Calculated properties

With r2SCAN+rVV10 with HSE06 band edges, we obtain for a cubic Co<sub>2</sub>MnSi(110) contact on hexagonal LiO(11-20) (remark: this method failed a lab check: a barrier's change between two metals on one substrate) a Schottky barrier height for electrons of 1.35 eV and a Schottky barrier height for holes of 3.02 eV.